First-principles data

orthorhombic SrCaPb in Pnma / r²SCAN / NN Ca–Pb separation: 3.22 Å / NN Sr–Pb separation: 3.49 Å
Zr3Ti2Al4 in C2/m / r²SCAN / C11: 155 GPa / C12: 97.0 GPa / C13: 60.9 GPa / C22: 194 GPa / C23: 50.6 GPa / C33: 199 GPa
LaSc2O4 in Fd-3m / r²SCAN / DOS at the Fermi level: 0.42 per eV per atom
orthorhombic Ca6Pd2Ga in Immm / r²SCAN / 3d-projected local density of states at the Fermi level per eV per calcium atom: 0.45 / 4d-projected local density of states at the Fermi level per eV per palladium atom: 0.093 / 4s-projected local density of states at the Fermi level per eV per gallium atom: 0.025 / 4p-projected local density of states at the Fermi level per eV per gallium atom: 0.78
CrO(OH) in R3m / HSE / max abs(m) in Cr atomic spheres: 2.45 Bohr magnetons
Ba3Pd2Ga2 in Immm / r²SCAN / average Bader charge of Ba: 1.14 e / average Bader charge of Pd: -1.26 e / average Bader charge of Ga: -0.44 e
cubic perovskite CsCdBr3 in Pm-3m / r2SCAN+rVV10 / E above hull: 18 meV per atom / E_coh: 2.79 eV/atom / ρ_calc: 4.86 g cm⁻³ [experiment: CsCdBr3 (hexagonal, P63/mmc): density 4.77 g/cm³]
rhombohedral Th2H2TeS2 in R-3m / r2SCAN+rVV10 / average Bader charge of Th: 2.25 e / average Bader charge of H: -0.60 e / average Bader charge of Te: -1.05 e / average Bader charge of S: -1.12 e
monoclinic Sr2Ag2ZrS5 in C2/m / HSE / calculated E_g: 1.16 eV
tetragonal ordered SrTe0.5S0.5 in P4/mmm / r2SCAN+rVV10 / calculated direct band gap with SOC: 2.08 eV
TiTaN in Pnma / r²SCAN / NN Ti–N separation: 2.02 Å / NN Ta–N separation: 2.13 Å
monoclinic Cs3NdBi2Te6 in C2/m / r2SCAN+rVV10 shifted to the HSE06 gap / RI (λ = 589 nm, ⊥ ab plane): 3.18 / RI at 589 nm (along b): 3.84 / a-axis refractive index at 589 nm: 3.86